DFT results

## non-crystalline SiO₂ with 4.1 surface OH groups per square nanometer, reaction [C4H10O2Si]H* + RuO4 → [C4H10O2Si]ORuO2(OH)* at a full inhibitor layer of butyltrihydroxysilane (bound by Si(nBu)(OH)3 + H* → SiC4H11O2* + H2O; 2.8 per nm²), 1.45 nm² cell
HSE06-D3(BJ)//r2SCAN+rVV10 results
remark: not checked against measurements; one patch of a glass that a learned potential made; the slab has a lower form
transition-state level, with the zero of energy at the separated reactants: 0.73 eV
ΔE‡ (from the adsorbed state): 1.21 eV
energy change of reaction from isolated reactants to adsorbed products: -1.53 eV

## amorphous Si3N4 with 4.3 NH2 and 4.3 NH per nm², reaction [C2H3O2]* + HfCp(NMe2)3 → NMe2* + [C2H3O2]Hf(C5H5)(NMe2)2 (HfCp(NMe2)3 = (cyclopentadienyl)tris(dimethylamido)hafnium) at a full inhibitor layer of acetic acid (bound by AcOH + NH2* → C2H3O2* + NH3; 4.3 per nm²), 1.16 nm² cell
optB88-vdW//r2SCAN+rVV10 results
remark: not checked against measurements; a higher saddle may lie on the way; its edge-sharing tetrahedra may be unusually reactive; one patch of a glass that a learned potential made; the slab has a lower form
transition-state level, with the zero of energy at the separated reactants: 2.32 eV
ΔE‡ (from the adsorbed state): 3.46 eV

## non-crystalline Al₂O₃ with 7.2 surface OH groups per square nanometer, reaction Ru(tmm)(CO)3 → Ru(tmm)(CO)2* + CO (Ru(tmm)(CO)3 = tricarbonyl(trimethylenemethane)ruthenium) at a full inhibitor layer of aniline (bound by aniline + OH* → C6H6N* + H2O; 4.5 per nm²), 1.11 nm² cell
rev-vdW-DF2//r2SCAN+rVV10 results
remark: not checked against measurements; a surface atom is drawn up, over an unknown barrier; from a constrained structure, not a true saddle; one patch of a glass that a learned potential made; the slab has a lower form
transition-state level, with the zero of energy at the separated reactants: 6.18 eV
ΔE‡ (from the adsorbed state): 6.60 eV
shift of the transition-state energy by the inhibitor, inhibited less uninhibited surface, each at its best site: 5.30 eV

## clean (0001) surface of ruthenium, reaction Ru(tmm)(CO)3 → Ru(tmm)(CO)2* + CO* (Ru(tmm)(CO)3 = tricarbonyl(trimethylenemethane)ruthenium) at a full inhibitor layer of acetic acid (bound by AcOH → C2H3O2* + ½ H2; 7.6 per nm²), less one molecule per cell,, 1.57 nm² cell
r2SCAN+rVV10 results
remark: not checked against measurements; from a constrained structure, not a true saddle; the inhibitors move aside, over an unknown barrier
transition-state level, with the zero of energy at the separated reactants: 2.19 eV
ΔE‡ (from the adsorbed state): 2.66 eV
shift of the transition-state energy by the inhibitor, inhibited less uninhibited surface, each at its best site: 6.13 eV

## clean (110) surface of tungsten, reaction [C4H12NSi]* + HfCp(NMe2)3 → NMe2* + [C4H12NSi]Hf(C5H5)(NMe2)2* (HfCp(NMe2)3 = (cyclopentadienyl)tris(dimethylamido)hafnium) at a full inhibitor layer of bis(dimethylamino)dimethylsilane (bound by SiMe2(NMe2)2 → SiC4H12N* + C2H6N*; 1.3 per nm²), 1.48 nm² cell
rev-vdW-DF2//r2SCAN+rVV10 results
remark: not checked against measurements; from a constrained structure, not a true saddle
transition-state level, with the zero of energy at the separated reactants: 3.42 eV
ΔE‡ (from the adsorbed state): 4.04 eV